Computed values

## gas-phase reaction Al(dmap)I2 → Al(CH3N(CH2)CH3)I2 + CH3CHO, dmap: 1-dimethylamino-2-propoxide
rev-vdW-DF2//PBE0-D3(BJ) results
remark: not checked against measurements
ΔH_r(T = 298 K): 249.2 kJ/mol

## gas-phase reaction BH2N(C(CH3)(NCH3))(CH3) → CH3NC(CH3)NCH2 + BH3
ωB97M-V//PBE0-D3(BJ) results
remark: not checked against measurements
ΔH_r(T = 298 K): 265.9 kJ/mol

## gas-phase reaction C6H6 → cyclo[CCCHCHCHCH] + H2
ωB97M-V//PBE0-D3(BJ) results
remark: not checked against measurements
ΔH_r(T = 298 K): 400.6 kJ/mol

## gas-phase oxidative addition Ru(C2H5)Cp(CO) + SiH2Cl2 → RuH(SiHCl2)(C2H5)Cp(CO)
PW6B95-D3(BJ)//ωB97X-D3(BJ) results
remark: the same calculation in ωB97M-V missed its lab check on transition metals' reaction enthalpies; the bond is only partly broken in the product
ΔH_r(T = 298 K): -111.1 kJ/mol